Calculated properties

rhombohedral MgY2CoO6(11-20) slab (R-3, rhombohedral), slab thickness = 8.1 Å | hybrid DFT (HSE06) | IP 7.21 eV
ZrSe2Cl2, freestanding sheet | DFT-LDA | IP 6.08 eV
tetragonal BaCa3Se4(110) slab (P4/mmm, tetragonal), slab thickness = 12.2 Å | DFT (PBEsol) | IP 4.32 eV
CaTlBr3, freestanding sheet | hybrid DFT (HSE06) | IP 7.10 eV